Computed values

At the LDA level, a 6-layer stack of BN in Ab Bc Ca Ab Ca Ab stacking (atomic planes listed from the bottom, A/B/C for anions and a/b/c for cations) (remark: not checked against measurements) shows a valence band edge E_v relative to the vacuum above the top surface of -5.690 eV and a conduction band edge with respect to the vacuum level above the slab of -1.842 eV.

At the PBEsol with spin-orbit coupling level, an α-In2Se3-type monolayer of AlGaSe2Te (Se-Al-Te-Ga-Se from the bottom) (the polar form is the one with its fourfold metal below, in the reversed form with its fourfold metal above, on the polar form's lattice) (remark: not checked against measurements; the polar form is unstable) shows a VBM energy at 0.04 of the way from Γ to K, with the vacuum level above the slab set to zero of -3.995 eV and a CBM energy at 0.04 of the distance from Γ to K, referenced to the top-surface vacuum level of -3.967 eV.